Computed values

formula & system & functional & remark & out-of-plane polar cation-anion offset in cation plane 1 [Å] & out-of-plane polar cation-anion offset in cation plane 2 [Å] & out-of-plane polar cation-anion offset in cation plane 3 [Å] & out-of-plane polar cation-anion offset in cation plane 4 [Å] & out-of-plane polar cation-anion offset in cation plane 5 [Å] & out-of-plane polar cation-anion offset in cation plane 6 [Å] \\
\hline
short-circuited TaN(111)/Al$_{0.67}$Sc$_{0.33}$N(0001)/TaN(111) capacitor with a wurtzite film and Ta-terminated electrodes & 8 cation planes thick, ordered alloy with zigzag chains of the rarer cation, rock-salt TaN strained to fit the film, abrupt single-domain model, polarized from bottom to top, with one N vacancy in the outermost layer at the top interface, one per 55 Å², neutral cell, planes counted from the interface that the polarization points away from & r2SCAN+rVV10 & not checked against measurements; the electrode is strained by up to 5.4%; an electrode reconstructed & 0.45 & 0.48 & 0.48 & 0.48 & 0.47 & 0.48 \\
short-circuited HfN(111)/ZnO(0001)/HfN(111) capacitor with a wurtzite film and Hf-terminated electrodes & 8 cation planes thick, rock-salt HfN strained to fit the film, single domain, planes counted from the interface that the polarization points away from & r2SCAN+rVV10 & not checked against measurements; an interface reacted & 3.04 & 0.61 & 0.62 & 0.62 & 0.62 & 0.62 \\
shorted MIM capacitor with a wurtzite Al$_{0.67}$Sc$_{0.33}$N(0001) dielectric and Pt(111) electrodes & 8 cation planes thick, ordered alloy with zigzag chains of the rarer cation, fcc Pt strained to fit the film, abrupt single-domain model, polarized from bottom to top, with one added H atom in the layer of cation plane 6 from the bottom, one per 55 Å², neutral cell, planes counted from the interface that the polarization points away from & r2SCAN+rVV10 & not checked against measurements & 0.41 & 0.48 & 0.48 & 0.47 & 0.47 & 0.56 \\